Computed values

Q: What does r2SCAN give for Ge$_{2}$O$_{6}$Ti [C222, No. 21] (remark: doubtful)?
A: The direction-averaged hole mass m$_{h}$ (harmonic mean) is 3.192 m0.

Task: estimate the PBEsol result for K2WO4 [C2/m] (at 3 GPa).
Answer: direction-averaged hole mass m$_{h}$ (harmonic mean) 2.837 m0

Task: estimate the optB88-vdW result for Ba$_{2}$Br$_{3}$Cl$_{3}$Cs$_{2}$ [Pmm2, No. 25] (remark: doubtful).
Answer: direction-averaged hole mass m$_{h}$ (harmonic mean) 2.336 m0

Task: estimate the RPBE result for In2GaAlO6 [R3] (+2% biaxial strain in the (0001) plane).
Answer: direction-averaged hole mass m$_{h}$ (harmonic mean) 2.696 m0, elastic strain energy 9.622 meV/atom and half-trace of the in-plane stress tensor (compression negative) 6.777 GPa

Q: What does AM05 give for Zn2HfSnO6 [R3] (+3% shear strain between [0001] and [11-20])?
A: The direction-averaged hole mass m$_{h}$ (harmonic mean) is 2.094 m0.

Task: estimate the PBEsol result for O$_{7}$PSc$_{3}$ [R3m, No. 160].
Answer: direction-averaged hole mass m$_{h}$ (harmonic mean) 2.886 m0

Q: What does PBE+D3(BJ) give for ordered In$_{0.75}$Ga$_{0.25}$Se [P3m1, No. 156] (+2% strain applied along the [11$\bar{2}$0] axis) (remark: doubtful: the gap is so narrow that the bands may be inverted)?
A: The direction-averaged hole mass m$_{h}$ (harmonic mean) is 0.084 m0.

Q: What does PBE give for PbSSeZn [Pmm2, No. 25]?
A: The direction-averaged hole mass m$_{h}$ (harmonic mean) is 0.565 m0.

Task: estimate the PBE+D3(BJ) result for In$_{8}$S$_{3}$Se$_{3}$Te$_{2}$ [Pm, No. 6] ((001) in-plane biaxial strain of +1.5%, no out-of-plane cell relaxation) (remark: doubtful: the gap is so narrow that the bands may be inverted).
Answer: direction-averaged hole mass m$_{h}$ (harmonic mean) 0.112 m0

Task: estimate the rev-vdW-DF2 result for GeO$_{2}$Zn [P4mm, No. 99] (remark: doubtful).
Answer: direction-averaged hole mass m$_{h}$ (harmonic mean) 0.886 m0

Task: estimate the PBEsol+D3(BJ) result for CdHgMgSe$_{3}$ [P3m1, No. 156] ((11$\bar{2}$0) in-plane biaxial strain of +1.6%, no out-of-plane cell relaxation).
Answer: direction-averaged hole mass m$_{h}$ (harmonic mean) 0.130 m0

Q: What does PBE give for BaNa$_{2}$S$_{2}$ [P$\bar{3}$m1, No. 164]?
A: The direction-averaged hole mass m$_{h}$ (harmonic mean) is 0.994 m0, the VRH shear modulus G is 20.54 GPa, the Hill Young's modulus E$_{H}$ is 51.33 GPa, the elastic stiffness coefficient c$_{11}$ is 60.62 GPa and the elastic stiffness coefficient c$_{12}$ is 20.37 GPa.

Q: What does PBEsol give for ZrSi2O6 [C222] (remark: doubtful)?
A: The direction-averaged hole mass m$_{h}$ (harmonic mean) is 1.964 m0.

Task: estimate the RPBE result for ScPb2NbO6 [Amm2].
Answer: direction-averaged hole mass m$_{h}$ (harmonic mean) 0.655 m0

Q: What does r2SCAN+rVV10 give for Pb$_{4}$S$_{2}$SeTe [Pm, No. 6] (biaxially strained by +2.25% in the (100) plane) (remark: doubtful: the gap is so narrow that the bands may be inverted)?
A: The direction-averaged hole mass m$_{h}$ (harmonic mean) is 0.305 m0.

Q: What does PBEsol give for rutile-type CaBr2 [P42/mnm]?
A: The direction-averaged hole mass m$_{h}$ (harmonic mean) is 1.617 m0.

Task: estimate the LDA result for Li2TaNbO6 [R3] (+1.6% biaxial strain in the (0001) plane, other dimensions held).
Answer: direction-averaged hole mass m$_{h}$ (harmonic mean) 2.333 m0, elastic strain energy 4.043 meV/atom and half-trace of the in-plane stress tensor (compression negative) 4.368 GPa

Task: estimate the r2SCAN result for Pb2ZrTiO6 [R3m].
Answer: direction-averaged hole mass m$_{h}$ (harmonic mean) 0.623 m0

Task: estimate the PBE result for AgCl$_{3}$Li$_{2}$ [Immm, No. 71] (biaxially strained by +0.8% in the (100) plane).
Answer: direction-averaged hole mass m$_{h}$ (harmonic mean) 1.348 m0

Task: estimate the PBE result for O$_{6}$PbSc$_{2}$Zr [R32, No. 155].
Answer: direction-averaged hole mass m$_{h}$ (harmonic mean) 2.662 m0

Q: What does r2SCAN give for H$_{4}$KN$_{2}$Rb [Pm, No. 6] (-1.5% strain applied along the [100] axis) (remark: doubtful)?
A: The direction-averaged hole mass m$_{h}$ (harmonic mean) is 1.733 m0.

Task: estimate the PBEsol+D3(BJ) result for Al$_{3}$As$_{2}$Sb [P3m1, No. 156] (biaxially strained by +0.5% in the (10$\bar{1}$0) plane).
Answer: direction-averaged hole mass m$_{h}$ (harmonic mean) 0.223 m0

Task: estimate the PBE result for Al$_{2}$O$_{6}$TiY [Imm2, No. 44] (remark: doubtful).
Answer: direction-averaged hole mass m$_{h}$ (harmonic mean) 3.617 m0

Task: estimate the GLLB-SC result for AsBeK$_{4}$P [R3m, No. 160] ([1$\bar{1}$00], [0001] shear strain component = +1.12%) (remark: doubtful).
Answer: direction-averaged hole mass m$_{h}$ (harmonic mean) 3.582 m0